Task: estimate the DFT-PBE result for KNbS3 (R3m).
Answer: m_h* (harmonic average over directions) 0.683 mₑ, second-order elastic constant C11 77.85 GPa, second-order elastic constant C12 33.80 GPa, second-order elastic constant C13 24.10 GPa and second-order elastic constant C33 61.84 GPa

Task: estimate the DFT-PBEsol result for ordered Sn1.5Ge0.5SiN4 (Pm) ((001) biaxial strain, ε = +1%) (remark: doubtful).
Answer: m_h* (harmonic average over directions) 3.479 mₑ

Task: estimate the MACE-MPA-0 (machine-learned potential) result for ordered Hf0.5Zr0.5MoC2 (C2/m) ((001) biaxial strain, ε = -1.6%).
Answer: mean atomic volume 11.2 Å³ per atom

Q: What does GFN1-xTB (tight binding) give for 15R-silicon carbide (under +0.75% shear between [0001] and [11-20])?
A: The computed E_g is 2.28 eV.
Experiment gives unstrained SiC (15R, R3m) a band gap of 3.0 eV (indirect).

Task: estimate the DFT-PBEsol result for ordered In0.125Ga0.625Al0.25N (I-4m2) (ε_biax = +1% in the (001) plane, all other strains zero).
Answer: computed E_g 1.58 eV

Q: What does PBE+U give for NiMnNa14O9 (P3)?
A: The max. atomic spin moment m_s is 4.510 Bohr magnetons.

Q: What does Tersoff (force field) give for ordered Ge0.125Si0.875 (Amm2) (remark: without LO-TO splitting)?
A: The top zone-centre optical mode is 528 1/cm.

Task: estimate the DFT-PBEsol result for B3 zinc(II) oxide (ε_biax = -4.5% in the (110) plane, all other strains zero) (remark: doubtful).
Answer: mean high-frequency relative permittivity 5.656 and static refractive index n(0) averaged over directions 2.378
As measured, unstrained ZnO (P63mc) has an electronic permittivity of 3.7. As measured, unstrained ZnO (zincite, P63mc) has a refractive index of 2.